[r²SCAN] 4H-silicon carbide, vanadium-for-silicon substitution complexed with a phosphorus-for-silicon substitution, lowest-energy structure taken separately for each charge (remark: not checked against measurements): minimum principal component of the elastic dipole tensor, charge state +1, Fermi level at the valence band maximum (positive for expansion) = -4.1 eV, elastic dipole tensor, middle principal component, q = +1, E_F at VBM, positive if the defect expands the lattice = 2.9 eV, highest principal component of the elastic dipole tensor, P_max (charge state +1, Fermi level at the valence band maximum, positive for expansion of the host) = 6.7 eV
[DD-PBE0 on HSE06 geometries] HZO [Pc], H_i–Y_Hf pair, polar orthorhombic phase, Hf and Zr in alternate (001) planes, charge +1, spin 1/2, about C1 symmetry, nucleus: O with 2 Zr at 2.08 to 2.15 Å, 1 Hf at 2.17 Å and 1 Y at 3.06 Å, 2.74 Å from the atom with the most spin: isotropic hyperfine parameter a for ¹⁷O = -6.78 MHz, anisotropic ¹⁷O hyperfine coupling constant b (A∥ = a + 2b) = -7.81 MHz, quadrupolar coupling constant χ of oxygen-17 = 0.67 MHz, net spin within the atom's Voronoi cell = 0.045 electrons
[PBEsol on HSE06 geometries] wurtzite aluminum nitride, Zn_Al–Ti_Al pair, charge -1, spin 1/2, about Cs symmetry, nucleus: N with 3 Al at 1.87 Å and 1 Ti at 2.10 Å, 2.1 Å from the atom with the most spin: isotropic hyperfine parameter A_iso of ¹⁴N = -3.46 MHz, axial part b of the ¹⁴N hyperfine interaction (A∥ = a_iso + 2b) = 1.17 MHz, C_Q(¹⁴N) = 0.23 MHz, net spin within the atom's Voronoi cell = 0.034 electrons
[rev-vdW-DF2] parallel WSi2N4 bilayer with the top layer sliding from AbBcBbA BcCaCcB to AbBcBbA CaAbAaC stacking, ε_biaxial = -2%, registry given bottom first, anions in caps (remark: not checked against measurements): γ_DW (shear, Frenkel-Kontorova) = 1.497 eV/nm, Frenkel-Kontorova tensile soliton energy = 2.548 eV/nm, width of a tensile domain wall in the Frenkel–Kontorova model = 13.79 nm